r2SCAN+rVV10 gives Hf0.5Zr0.5O2:(Sc,F) in the polar Pca2₁ phase, 3.12% cation-site Sc and 1.56% anion-site F (fully relaxed, one Zr16Hf15ScO63F SQS, uniform shift-across (SA) switching path through Pbcm, O passing through the cation planes) a volume per cation at the transition state of 32.71 Å^3 and a calculated E_gap (at the transition state) of 4.68 eV.

r2SCAN+rVV10 gives zinc blende AlN co-doped with 12.5% In and 12.5% La on the cation sites (relaxed lattice parameters and positions (zero stress), one Al36In6La6N48 SQS, no configurational averaging) an average volume per cation of 24.09 Å^3.

r2SCAN+rVV10 gives layered hexagonal Al0.75Sc0.25N co-doped with 4.17 cat% Mg and 4.17 cat% Zr, held flat (relaxed lattice parameters and positions (zero stress), one Al32Sc12Zr2Mg2N48 SQS, no configurational averaging) an average volume per cation of 21.80 Å^3 and a c/a ratio of 1.252.

r2SCAN+rVV10 predicts that titanium-doped ZrO2 in the polar Pca2_1 phase, Ti on 12.5% of cation sites ((111) thin film, +2% epitaxial strain, one Zr28Ti4O64 SQS supercell, lowest unconstrained path found for ferroelectric switching of 32 f.u.) (remark: the polar phase is strongly distorted) has a volume per cation at the transition state of 33.95 Å^3 and a calculated E_gap (at the transition state) of 3.54 eV.

r2SCAN+rVV10 gives Nd-substituted m-phase ZrO2 (P21/c) with a Nd cation fraction of 6.25% and a compensating O-vacancy fraction of 1.56% (in-plane cell vectors of the polar phase's (001) plane scaled by 0% biaxial strain, own orientation of lowest energy, one special quasi-random Zr30Nd2O63 cell) an average volume per cation of 35.25 Å^3 and a half the trace of the in-plane stress tensor (tensile positive) of -0.9 GPa.

r2SCAN+rVV10 gives polar orthorhombic (Pca21) HfO2 with Ba on 6.25% of the cation sites and compensating vacancies on 3.12% of the O sites (clamped to the polar phase's (001) plane at -2% biaxial strain, in its own lowest orientation, one quasi-random Hf30Ba2O62 cell) an average volume per cation of 33.65 Å^3 and a half the trace of the in-plane stress tensor (tensile positive) of -0.9 GPa.

r2SCAN+rVV10 predicts that wurtzite AlN with Li on 4.17% of the cation sites and P on 4.17% of the cation sites (stress-free, one quasi-random Al44Li2P2N48 cell, lowest unconstrained path found for polarization reversal in 48 formula units) has a volume per cation at the transition state of 20.96 Å^3, a c/a ratio at the saddle point of 1.619 and a calculated E_gap (at the transition state) of 3.39 eV.

r2SCAN+rVV10 predicts that antipolar orthorhombic (Pbca) Hf0.75Zr0.25O2 with Ti on 3.12% of the cation sites (stress-free, one quasi-random Hf23Zr8TiO64 cell) has an average volume per cation of 32.91 Å^3.

r2SCAN+rVV10 gives polar orthorhombic (Pca21) ZrO2 with Ga on 6.25% of the cation sites and compensating vacancies on 1.56% of the O sites (biaxially strained (+1%) (111) film, single Zr30Ga2O63 SQS, coherent polarization reversal, O-crossing path through Pbcm (cation planes traversed)) a volume per cation at the transition state of 33.50 Å^3 and a calculated E_gap (at the transition state) of 3.82 eV.

r2SCAN+rVV10 predicts that the polar Pca2₁ phase of ZrO2 with 6.25 cat.% La and 6.25 cat.% Ta (biaxially strained (0%) (001) film, single Zr28La2Ta2O64 SQS, coherent polarization reversal through the tetragonal structure) has a volume per cation at the transition state of 34.55 Å^3 and a calculated E_gap (at the transition state) of 4.31 eV.

r2SCAN+rVV10 predicts that polar orthorhombic (Pca21) ZrO2 with La on 6.25% of the cation sites and H on 3.12% of the anion sites (stress-free, one quasi-random Zr30La2O62H2 cell, uniform polarization reversal with oxygen crossing the cation planes, through Pbcm) has a volume per cation at the transition state of 33.78 Å^3 and a calculated E_gap (at the transition state) of 4.45 eV.

r2SCAN+rVV10 predicts that layered hexagonal (held flat) AlN with Mg on 16.7% of the cation sites and Zr on 16.7% of the cation sites (clamped to the wurtzite phase's (0001) plane at +3% biaxial strain, one quasi-random Al32Mg8Zr8N48 cell) has an average volume per cation of 21.25 Å^3, a c/a ratio of 1.317 and a half the trace of the in-plane stress tensor (tensile positive) of -9.0 GPa.

r2SCAN+rVV10 predicts that Pca2₁ ZrO2 with an uncompensated oxygen-vacancy concentration of 3.12% of the O sublattice (film normal (111), 0% biaxial strain, Zr32O62 supercell, collective polarization reversal by polar-spacer layer role swap) has a volume per cation at the transition state of 33.83 Å^3 and a calculated E_gap (at the transition state) of 1.35 eV.